Computed values

low-temperature argyrodite Cu₈GeS₆ was studied in r²SCAN, where its total (electronic + ionic) dielectric constant equals 16.8.
Holes in Tl2GeS3 in P-1 was studied in HSE06 with spin–orbit coupling, where its Seebeck coefficient S at T = 900 K and doping concentration 1e+18 cm⁻³ equals 705 uV/K, its Seebeck coefficient S at T = 900 K and doping concentration 1e+19 cm⁻³ equals 506 uV/K, its Seebeck coefficient S at T = 900 K and doping concentration 1e+20 cm⁻³ equals 311 uV/K and its Seebeck coefficient S at T = 900 K and doping concentration 1e+21 cm⁻³ equals 130 uV/K.